{"formula": "Mg₄Ni₅Sn₆", "sg": "Cm, No. 8", "case": "V_Mg⁰ center (site 4 of 4), 45-atom supercell", "xc": "r2SCAN+rVV10", "DOS within ~0.4 eV of EF [states/eV per atom]": 0.472}